Computed values

## Y4ZnSe3 [I4/mmm], neutral Zn vacancy, 32-atom cell, from the pure elements
HSE06 results
remark: doubtful: it includes the strain energy of another functional's geometry
energy of formation: 1.10 eV

## trigonal S8 Ta2 V1 W1 [P3m1, No. 156], neutral sulfur vacancy (site 5 of 8), 36-atom supercell, referenced to the pure elements
MACE-MPA-0 (machine-learned potential) results
remark: doubtful: it includes the strain energy of another functional's geometry
energy of formation: 0.77 eV

## tetragonal ordered Ta0.125Nb0.875 [I4/mmm, No. 139], neutral niobium-on-tantalum antisite defect, 32-site supercell, μ_Ta at the Ta-rich limit
PBEsol results
energy of formation: -0.01 eV

## monoclinic Co1 Mn1 Ni6 [C2/m, No. 12], neutral nickel vacancy (next to 1 Co, 3 Mn and 8 Ni), 32-atom supercell, referenced to the pure elements
PET-OMat-S (machine-learned potential) results
energy of formation: 1.66 eV

## GaB4P4Sb [I-4], neutral P vacancy, 30-atom cell, from the pure elements
r2SCAN+D4 results
remark: doubtful: it includes the strain energy of another functional's geometry
energy of formation: 4.75 eV

## tetragonal Al4 Mo11 Nb1 [I-42m, No. 121], neutral niobium-on-aluminum antisite defect, 32-atom supercell, referenced to the pure elements
HSE06 results
remark: doubtful: it includes the strain energy of another functional's geometry
energy of formation: 1.58 eV

## rhombohedral Ga1 Ru3 Sc4 [R-3m, No. 166], neutral ruthenium-on-scandium antisite defect (next to 1 Ga, 7 Ru and 6 Sc), 32-atom supercell, referenced to the pure elements
MACE-MPA-0 (machine-learned potential) results
energy of formation: 2.27 eV

## Nb2Rh3Zn [P4/mmm], neutral Nb vacancy, 24-atom cell, from the pure elements
HSE06 results
remark: doubtful: it includes the strain energy of another functional's geometry
energy of formation: 1.97 eV